Calculated properties

crystal & symmetry & functional & effective mass of electrons [m₀] \\
\hline
PbFePtO6 & P-3 & r2SCAN & 0.67 \\
KBiPdCl$_{6}$ & P312, no. 149 & r2SCAN+rVV10 & 9.90 \\
Rb$_{3}$ErSc$_{2}$Se$_{6}$ & C2/m, no. 12 & r2SCAN+rVV10 & 0.66 \\
Sr$_{2}$CuWO$_{6}$ & I4/m, no. 87 & r2SCAN & 2.40 \\
HgTiCl$_{3}$ & P$\bar{1}$, no. 2 & r2SCAN+U+rVV10 & 12.00 \\
Cs$_{2}$LaPuS$_{4}$ & P2/m, no. 10 & r2SCAN+rVV10 & 7.80 \\
NaCdInBr6 & P312 & r2SCAN+rVV10 & 0.41 \\
NaMnBrF$_{2}$ & P2$_{1}$/m, no. 11 & r2SCAN+U & 0.43 \\
CaNbSbO$_{6}$ & P$\bar{3}$1c, no. 163 & r2SCAN & 1.00 \\
Cs$_{2}$Zr(PO$_{4}$)$_{2}$ & P$\bar{3}$m1, no. 164 & r2SCAN & 1.40 \\
RbCeON & R3m, no. 160 & r2SCAN & 14.00 \\
Na$_{2}$Sr$_{2}$MoO$_{6}$ & C2/m, no. 12 & r2SCAN & 2.60 \\
NaCeTe$_{2}$ & R$\bar{3}$m, no. 166 & r2SCAN+rVV10 & 16.00 \\
NaGeH & P2$_{1}$/m, no. 11 & r2SCAN & 0.12 \\
CuScW$_{2}$O$_{8}$ & P$\bar{1}$, no. 2 & r2SCAN & 1.90 \\
KZnUN$_{3}$ & P2$_{1}$/m, no. 11 & r2SCAN & 7.90 \\